Simulation summary

ZrSn2O6 (Pbcn, no. 60) was studied in r2SCAN+rVV10, where its density equals 6.53 g/cm³, its energy above competing phases equals 31 meV/atom and its cohesive energy equals 5.87 eV/atom.

Sc6Fe16Si7 (I4/mmm, no. 139) was studied in r²SCAN, where its energy of formation equals -0.36 eV/atom.

LiAuTe (F-43m, no. 216) was studied in r2SCAN+rVV10, where its calculated band gap equals 0.00 eV.

Within r2SCAN, by a search for non-collinear orders, mullite-type Bi2Fe4O9 is found to have a net moment with spins free to turn of 0.00 μB per formula unit.

SrCu4O3 (Pmma, no. 51) was studied in r²SCAN, where its volume equals 12.8 Å³/atom.

Ni6O5(OH)2 (R-3m, no. 166) was studied in r2SCAN+U+rVV10, where its largest atomic moment equals 1.68 μB, its magnetisation equals 0.00 T and its lead of parallel spins over the best other order equals -92 meV per magnetic atom.

Mg2P2O6·10H2O (P-1) was studied in r2SCAN+rVV10, where its shear modulus equals 18 GPa and its Young's modulus equals 47 GPa.

Fe3GaAl2 (C2/m) was studied in r²SCAN, where its shear modulus equals 82 GPa and its Young's modulus equals 205 GPa.